HSE06-D3(BJ)//r2SCAN+rVV10 run on Si(111) surface with each topmost Si atom bonded to one H atom, etch step (*Si)GeBr3 + HCl(g) → *SiH + GeBr3Cl(g) (HCl breaking the last Ge-Si back bond), simulation cell of 1.15 nm² (remark: not checked against measurements) finished: adsorption energy before reaction (negative if bound) = -0.27 eV, reaction energy (from the separated reactants to the separated products) = 0.53 eV, reaction energy (from the separated reactants to the adsorbed products, before desorption) = 0.18 eV, desorption energy of the gaseous product = 0.35 eV
r2SCAN+rVV10 run on α-cristobalite SiO2(101) slab terminated by 4.9 single Si–OH groups per nm² of surface, etch step (*O)3SiF + HBr(g) → (*O)2SiBrF + *OH (HBr breaking the Si-O back bond), simulation cell of 1.63 nm² (remark: not checked against measurements) finished: adsorption energy before reaction (negative if bound) = -0.31 eV, reaction energy (from the separated reactants to the product) = 0.83 eV, reaction energy (from the separated reactants to the product, at the best site found) = 0.14 eV